## triclinic Hg2ZnMg3S4Se2 (P1, no. 1)
GW (G0W0@r²SCAN) results
computed energy gap: 2.8 eV

## Mg2SnGe2O8 (C2/m)
PBEsol results
computed min. direct gap: 2.953 eV